Computed values

Compound; Space group; Case; Theory; Remark; Result
P6_3mc InN with a substitutional C_In concentration of 4.5×10²⁰ cm⁻³ (1.39% of In sites); -; periodic array of neutral dopants, at the undoped r2SCAN lattice, a competing form, site symmetry 3m; r2SCAN meta-GGA; not checked against measurements; "energy relative to the preferred form with site symmetry m 0.34 eV; mean radius R1 of the first coordination shell of C 1.794 Å; shortest distance from C to an atom in its first coordination shell 1.421 Å; maximum nearest-neighbour distance of C 2.913 Å; magnitude of the C off-centring from the lattice site 0.59 Å"
anatase TiO2 co-doped with 1 In and 1 Ta on Ti sites per 16 formula units; -; lowest-energy configuration found, zero stress, space group Pm, axes of the ideal anatase cell with a ≤ b; r2SCAN+rVV10; "not checked against measurements; functionals disagree on whether it's polar; includes local shifts around the defects"; "average polar shift of Ti in the a direction 0.004 Å; mean Ti polar displacement along the b axis 0.000 Å; mean Ti polar displacement along the c axis 0.001 Å; P_ionic from formal oxidation states 0.8 μC cm⁻²"
SiC; P6_3mc; Sc substituting for Si at the C-core basal-plane 90° Shockley partial, 4H polytype, Burgers vector 1/3⟨1-100⟩, line along ⟨11-20⟩, glide plane (0001), core structure: glide set, with the double-period reconstruction, one defect per 12.3 Å of line; HSE06 on r2SCAN geometries; the same calculation in r2SCAN missed its lab check in Si; "segregation energy to the dislocation for charge state -1, sign chosen so that positive means attraction 1.21 eV; segregation energy to the dislocation for charge state 0, sign chosen so that positive means attraction 2.00 eV"
the aqueous conversion of [CrO3(C2H4O2)] (tetrahedral, singlet, ligand bound by 1 carboxyl O, protonated at carboxyl O) to [CrO2(C2H3O2)(OH)] (trigonal bipyramidal, singlet, ligand bound by 2 carboxyl O); -; "balanced by liquid water; ligand, in any protonation state: acetate"; LC-ωPBE-D3(BJ)/SMD//B3LYP-D4 with no outer waters; not checked against measurements; Gibbs energy change under standard-state conditions at 25 °C 11.4 kJ mol⁻¹
amorphous oxide with a metal composition of In:Ga:Zn = 1:3:6; -; "O atom (bonded to 2 Ga and 1 Zn; 2.70 Å from the defect) at an O vacancy holding one H (charge +1; as H on metal; the missing O was bonded to 1 Ga and 3 Zn; nearest metals Zn at 1.6 Å, Ga at 2.3 Å, Zn at 2.5 Å, Ga at 3.0 Å and Zn at 3.2 Å)"; r2SCAN meta-GGA; "not checked against measurements; a learned potential made the glass; without the cell's charged background, about 0.2 eV higher per unit of positive charge; with the core hole its sign may differ"; "initial-state O 1s core-level binding energy shift relative to the O average in the defect-free film 0.19 eV; O 1s binding energy shift without final-state effects, relative to the same atom in the absence of the defect -0.05 eV"
interstitial O near the interface of HfO2/SiO2 on Si(110); -; 1.1 Å into the amorphous HfO2 from interface 3, the second interface of SiO2 with HfO2, bonded to 3 Hf + 1 O at charge 0, bonded to 2 Hf at charge -2; TASK; "one site in one model; one charge is only metastable; the same calculation in HSE06 missed its lab check"; (0/-1) charge transition level above the Si VBM -1.07 eV
anatase TiO2; -; complex formed by Y replacing Ti and Y replacing Ti, charge -1, spin 1/2, about C1 symmetry, nucleus: O with 3 Ti at 1.93 to 1.97 Å, 2.76 Å from the atom with the most spin, mean of 2 alike; HSE06 hybrid DFT; -; "¹⁷O Fermi contact term -5.80 MHz; ¹⁷O anisotropic hfi parameter (A∥ − a)/2 -3.86 MHz; CQ(¹⁷O) -1.19 MHz; quadrupolar asymmetry parameter ηQ 0.60; atomic spin population (Voronoi partitioning) 0.021 electrons; net s-electron spin within the atom's projector augmented-wave sphere 0.001 electrons"
AlN (10-10) slab with every top Al bonded to one NH2 and every top N to one H, after swapping 1.1 NH2/nm² for Br; -; lateral cell area of 0.93 nm²; r2SCAN+rVV10; -; "avg. Bader partial charge prior to modification, surface Al binding 1 added Br 2.51 e; mean Bader charge of surface Al bonded to 1 added Br, after modification 2.48 e; initial mean bond distance to back-bonded N neighbours, intact bonds, for surface Al that takes up 1 added Br 1.898 Å; average length of the unbroken Al–N back bonds after surface modification, for surface Al atoms with 1 added Br attached 1.875 Å"
bulk BAs (F-43m) in which Ge substitutes for 3.12% of the B (N_Ge = 1.1×10²¹ cm⁻³); -; periodic neutral impurities, r2SCAN lattice of the undoped host, spin-orbit coupling neglected; LAK on r2SCAN geometries; not checked against measurements; computed undoped band-gap energy Eg0 1.719 eV
In on P's site near the interface of pseudomorphic In0.5Ga0.5As on InP(001); -; 5.2 Å into the InP from interface 1, at a site bonded to 4 In; HSE06 hybrid DFT; "one site in one model; shallow levels aren't counted"; "stable defect charge at EF − EV = 0, with EV that of In0.5Ga0.5As 1 e; lowest-energy charge state with the Fermi level at the In0.5Ga0.5As CBM -1 e"
single Ni interstitial in amorphous SiOₓ, x = 1.75; -; +1 charge state, Fermi level at the middle of the gap, averaged over supercells using the most stable site in each; r2SCAN+rVV10 on r2SCAN geometries; "not checked against measurements; the glass is a bond-switching model"; "solution energy referenced to bulk Ni 2.97 eV; E_sol vs. isolated Ni atom -1.88 eV"
bilayer of GaSe-type GaInS2 (S-In-Ga-S from the bottom) on GaSe sliding from AbbA BccB to AbbA CaaC stacking; -; stacking listed bottom to top, anions in uppercase, layers strained to a common in-plane lattice constant; r2SCAN+rVV10; not checked against measurements; "lattice constant 3.731 Å; ε_biax(GaSe layer) -0.54 %; biaxial strain of the GaSe-type GaInS2 (S-In-Ga-S from the bottom) layer 0.57 %; magnitude of the electrostatic potential step across a lone GaSe-type GaInS2 layer on this lattice 0.378 V; change in the electrostatic potential discontinuity, top-side minus bottom-side vacuum 10.3 mV; switchable 2D polarization (half the absolute change in out-of-plane dipole moment per unit area) 0.046 pC/m"
InGaZnO4 (amorphous, quench rate = 3 K/ps); -; "Ga atom (bonded to 4 O; 3.39 Å from the defect) at an O vacancy with one H 3.7 Å away (charge -1; as H on metal; the missing O was bonded to 1 In, 1 Ga and 2 Zn; the metals nearest to the vacant site are Ga at 1.2 Å, Ga at 1.7 Å, Ga at 2.8 Å, Zn at 3.0 Å and In at 3.3 Å)"; HSE06 on r2SCAN geometries; "such values missed their lab check; a learned potential made the glass; it may ionize in a larger cell; metals trap two of the electrons, and in HSE06 such forms are almost never as stable as charge +1"; ⁷¹Ga C_Q -11.2 MHz
P at the coincidence interface of Mo(110) with Ti(0001); -; one solute atom per 1.05 nm², matched at 15:14 surface cells, rotated by 0.4°, Ti strained by 1.4% and -0.6%; RPBE; "the same calculation in r2SCAN missed its lab check; an idealized interface, with no sites tried inside the Ti; the partner has distorted; the host has moments that may be an artifact"; free-surface minus interface segregation energy per solute atom (Rice-Wang, negative = embrittling), with the solute on the Ti fracture surface 0.24 eV
α-quartz SiO2(10-10) with 7.6 vicinal silanols per nm²; -; "etch step (*O)Si(OH)3 + H2O(g) → *OH + Si(OH)4(g) (H2O breaking the last Si-O back bond, with a neighbouring group of the surface as the proton's relay; once the site has reacted with 2 H2O), 1.31 nm² cell"; r2SCAN+rVV10; charges from the smooth valence density; net atomic charge of the reacting Si in the TS from Bader analysis 3.23 e
aqueous hydrolysis of the Si-O bond of Si(NH2)2(OH)-OSiH3 (SiON cluster model) assisted by H3PO4; -; 1 M etchant, 3 more waters treated explicitly, associative channel; LC-ωPBE-D3(BJ)/SMD//B3LYP-D4; this method missed its lab check; Gibbs free energy change from the separated reactants to the fourth intermediate (an adduct) at 25 °C -69.7 kJ mol⁻¹